MnFe2B in Pnma, (001) surface | r²SCAN | work function 4.02 eV
ordered Ni$_{4}$In$_{1.5}$Ga$_{0.5}$N in No. 11, (001) surface, without spin polarization | r²SCAN | work function 4.45 eV
FePd3 in P4/mmm, (103) surface | r²SCAN | work function 4.76 eV
Hf$_{5}$P$_{10}$Th$_{2}$U$_{2}$ in No. 2, (1$\bar{1}$0) surface | r²SCAN | work function 4.05 eV
BaO$_{5}$Sc$_{3}$ in No. 63, (110) surface | r²SCAN | work function 2.49 eV
Ti4CuO2 in P63/mmc, (10-10) surface | r²SCAN | work function 3.63 eV
CsSi$_{2}$Te$_{2}$Y$_{2}$ in No. 164, (01$\bar{1}$2) surface | r²SCAN | work function 3.34 eV
CuLaSb$_{2}$ in No. 139, (116) surface | r²SCAN | work function 3.60 eV
ordered Ge$_{0.5}$Si$_{0.5}$B$_{3}$ in No. 74, (010) surface | r²SCAN | work function 4.32 eV
Zr5Pt2In4 in Pbam, (011) surface | r²SCAN | work function 3.82 eV
As$_{3}$BaIr in No. 107, (100) surface | r²SCAN | work function 3.64 eV
Bi$_{2}$PdRh in No. 164, (10$\bar{1}$0) surface | r2SCAN+rVV10 | work function 4.38 eV
ordered OsTe$_{1.5}$Se$_{0.5}$ in No. 4, (102) surface | r2SCAN+rVV10 | work function 4.71 eV
C$_{3}$Sb$_{2}$Ti$_{4}$ in No. 164, (0001) surface | r²SCAN | work function 4.59 eV
AlCoLa in No. 12, (100) surface, without spin polarization | GGA-PBEsol | work function 3.29 eV
AlCo$_{4}$Fe$_{2}$PdPt$_{8}$ in No. 123, (114) surface | r²SCAN | work function 5.02 eV